Simulation summary

Within r²SCAN, B5N3PAs [Imm2] is found to have a longest B bond length in the first coordination shell of 1.937 angstrom.
GaB3Sb2As2 [Cm] (uniaxially strained by +1% along [010]) was studied in r²SCAN, where its longest B bond length in the first coordination shell equals 2.384 angstrom and its mean lateral strain ε_lat equals -0.154 %.
Within r²SCAN, BaBO3 [P1] (external pressure of 3 GPa) is found to have a longest B bond length in the first coordination shell of 1.428 angstrom and a ΔV/V of -8.180 %.
Within r²SCAN, B3As2Sb [Imm2] is found to have a longest B bond length in the first coordination shell of 2.273 angstrom.
AlB2N3 [Imm2] (external pressure of 4 GPa) was studied in r²SCAN, where its longest B bond length in the first coordination shell equals 1.630 angstrom and its ΔV/V equals -1.262 %.
diboron trisulfide [Cmc2_1] (uniaxially strained by +0.5% along [100]) was studied in r²SCAN, where its longest B bond length in the first coordination shell equals 1.985 angstrom and its mean lateral strain ε_lat equals -0.073 %.
Within r²SCAN, B3P2Sb [Imm2] (at 2 GPa) is found to have a longest B bond length in the first coordination shell of 2.195 angstrom and a ΔV/V of -1.344 %.
Within r²SCAN, cobalt monoboride [Pnma] (+0.8% biaxial strain parallel to (001)) is found to have a longest B bond length in the first coordination shell of 2.143 angstrom and an ε_zz (z normal to the (001) plane) of -0.652 %.
Within r2SCAN+rVV10, B4P3N [Imm2] (+2% biaxial strain parallel to (010)) is found to have a longest B bond length in the first coordination shell of 1.848 angstrom and an ε_zz (z normal to the (010) plane) of 0.198 %.
Within r²SCAN, iron diboride [Pnma] is found to have a longest B bond length in the first coordination shell of 2.216 angstrom.
β-MoB [Cmcm] (+0.5% biaxial strain in the (010) plane) was studied in r²SCAN, where its longest B bond length in the first coordination shell equals 1.852 angstrom and its ε_zz (z normal to the (010) plane) equals -0.387 %.
B2NP [Pmc2_1] (-1.2% biaxial strain parallel to (100)) was studied in r²SCAN, where its longest B bond length in the first coordination shell equals 1.680 angstrom and its ε_zz (z normal to the (100) plane) equals 0.317 %.
AgTiB [Cmcm] (-1.2% biaxial strain parallel to (100)) was studied in r²SCAN, where its longest B bond length in the first coordination shell equals 1.742 angstrom and its ε_zz (z normal to the (100) plane) equals 1.143 %.
Within r²SCAN, chromium tetraboride [Immm] (-1.6% biaxial strain parallel to (001)) is found to have a longest B bond length in the first coordination shell of 1.821 angstrom and an ε_zz (z normal to the (001) plane) of 0.253 %.
Within HSE, Al3BNP3 [Cm] (external pressure of 2 GPa) is found to have a longest B bond length in the first coordination shell of 1.601 angstrom and a ΔV/V of -1.710 %.